First-principles data

When near-interface Mg_Ga with added H in a-SiO2/a-InGaZnO4 (model 2) (3.9 Å deep in a-InGaZnO4, measured from interface 1) is calculated with DFT-r2SCAN (remark: one site in one model; not checked against measurements), the binding energy (positive if bound) relative to interstitial H 5.0 Å into the amorphous InGaZnO4, Fermi level at the VBM of amorphous InGaZnO4 is -0.10 eV, the energy to release H to an interstitial site 5.0 Å into amorphous InGaZnO4, Fermi level at mid-gap of amorphous InGaZnO4 is 0.71 eV and the binding energy (positive if bound) relative to interstitial H 5.0 Å into the amorphous InGaZnO4, Fermi level at the CBM of amorphous InGaZnO4 is 0.71 eV.